Computed values

Q: What does r2SCAN molecular dynamics give for one impact of a neutral 25 eV Cl atom on pristine (-111) facet of m-HfO2 (incident along the normal, aimed at a point 0.1 Å from the highest Hf atom, on a line that passes 1.69 Å from O at the top and 0.10 Å from Hf 0.9 Å below the top, slab at 0 K) (remark: one trajectory, not a mean)?
A: The greatest depth of the Cl (below the host's highest atom, negative above it) is -0.56 Å, the closest approach of the projectile to any Hf atom is 1.51 Å, the closest approach of the projectile to any O atom is 1.86 Å, the greatest recoil energy of any of the slab's O atoms is 1.90 eV and the greatest recoil energy of any of the slab's Hf atoms is 11.72 eV.